Simulation summary

hexagonal hafnium trichloride (P6₃/mcm) by rev-vdW-DF2 (remark: has imaginary modes; open d shells are described poorly without a U) => nearest Cl–Hf separation 2.526 Å, shortest Hf-Hf interatomic distance 2.966 Å
HfO₂ in the polar orthorhombic Pca2_1 phase, stress-free, uniform polarization reversal through the tetragonal structure by HSE06 on r²SCAN+rVV10 geometries (remark: not checked against measurements) => switching barrier E_b 80.2 meV per formula unit
H/Si(110) surface, H-covered everywhere but the reaction site, reaction SiH2Cl2(g) → SiHCl2* + H* (dissociative adsorption; SiHCl2 goes to the Ge atom and H to the Si atom) at two bonded surface atoms (bare Si and bare Ge), 1.25 nm² slab cell by HSE06-D3(BJ)//r²SCAN+rVV10 with a CCSD(T) cluster correction (remark: r2SCAN+rVV10 missed its lab check on barriers) => activation barrier relative to the adsorbed state 0.53 eV, transition-state energy relative to the separated reactants 0.10 eV, reverse barrier 2.36 eV, energetic span of the reaction path (largest rise from any state to a later one) 0.53 eV
tetragonal tantalum trialuminide (I4/mmm), (211) surface plane, outer planes as cut: Al/Ta/Al/Al at depths of 0.0/0.4/0.8/1.3 Å, axes: 3.8 × 3.8 × 8.6 Å by r²SCAN+rVV10//rev-vdW-DF2 (remark: not checked against measurements) => E_vac − E_F 4.01 eV; vs expt.: Al3Ta (phase not stated): work function 3 eV (1500 K, approximate)